DFT results

With DFT-HSE06, we obtain for an interstitial Ta atom in diamond cubic silicon (Fd-3m) (charge +2, spin 3/2, about Td symmetry, nucleus: Si with 4 Si at 2.35 to 2.36 Å, 4.54 Å from the atom with the most spin, mean of 12 alike) (remark: sensitive to the k-mesh) an atomic spin population (Voronoi partitioning) of 0.008 electrons, an integrated s spin density inside the atomic PAW sphere of 0.001 electrons, a p-orbital spin population in the atom's PAW sphere of -0.002 electrons and a d-projected spin magnetization within the atom's PAW sphere of 0.002 electrons.